Simulation summary

| crystal | functional | remark | diffusion barrier of the Ta_CuV_Cu pair along [001] [eV] | diffusion barrier of the Ta_CuV_Cu pair along [1-30] [eV] | migration activation energy E_m of interstitial(cy) Ta parallel to [001] [eV] | migration activation energy E_m of interstitial(cy) Ta parallel to [1-30] [eV] |
|---|---|---|---|---|---|---|
| Ta diffusion along the Σ5 (310)[001] symmetric tilt grain boundary in fcc Cu | RPBE | the same calculation in r2SCAN missed its lab check | 1.22 | 1.37 | 1.23 | 1.52 |